DFT results

formula; space group; case; functional; remark; result; measured
Mn₃Sn₂V₃; Pm; -; PBE; doubtful: it includes the strain energy of another functional's geometry; formation energy -0.02 eV per atom; -
AsCdO₆V; P-1; -; PBEsol; doubtful; mean electron effective mass 2.74 electron masses; -
2H-SiC; P63mc; -; non-SCC DFTB (tight binding); -; bulk modulus 195 GPa; SiC (phase not stated): bulk modulus 234 GPa
AuIn₄Pt; R-3m; -; PBE; without LO-TO splitting; highest zone-center phonon frequency 134 cm⁻¹; -
Li2MgMn3O8; R-3m; -0.8% biaxial strain in the (0001) plane; PBE; -; "lattice constant a 5.729 Å; lattice constant c 14.72 Å; density 3.940 g/cm³; mean distance to the nearest neighbour 1.924 Å; shortest distance from Mg to its first shell of neighbours 2.062 Å; longest distance from Mg to its first shell of neighbours 2.062 Å"; -
Al₂HfO₆Sr; R32; -; PBEsol; -; mean electron effective mass 0.64 electron masses; -
β-silicon nitride; -; -; non-SCC DFTB (tight binding); -; lowest optical phonon at the zone centre (negative if imaginary) 133.0 cm⁻¹; -
lithium orthotitanate (Li₄TiO₄); Cmcm; -; LDA; doubtful; hole mass (harmonic mean over directions) 2.342 m_e; -
HgPbS₈Zn₆; P3m1; -; PBE; doubtful: the gap is so narrow that the bands may be crossed or inverted; calculated smallest direct gap 0.732 eV; -
HfMgO₆SrZr; Pmm2; P = 4 GPa; PET-MAD-S 1.6 (machine-learned potential); -; volume 13.8 Å³ per atom; -
HfZr₃; Pm-3m; -; PET-OMat-S (machine-learned potential); -; formation energy 0.05 eV per atom; -
Cu₃Pt₂; R-3m; -1% equibiaxial strain in (11-20); PET-OMat-S (machine-learned potential); -; "energy relative to the unstrained cell 2.690 meV/atom; mean in-plane stress, positive in tension -3.188 GPa"; -